Calculated properties

Within PBE, trigonal CSi3 [P3m1, no. 156] is found to have an average volume per atom of 14.8 Å^3/atom. monoclinic TiTaSi4 [Pm, no. 6] was studied in PBE, where its DOS within ~0.4 eV of E_F equals 0.399 states/eV per atom. Within mBJ, Cd5ZnSSe5 [Pm] is found to have a calculated E_g (direct) of 1.898 eV. Ca6SnPbO2 [Fm-3m] was studied in PBE, where its polycrystalline longitudinal sound velocity equals 5.097 km s⁻¹, its aggregate shear-wave velocity V_S equals 3.199 km s⁻¹ and its Debye temperature derived from elastic moduli equals 368.7 K.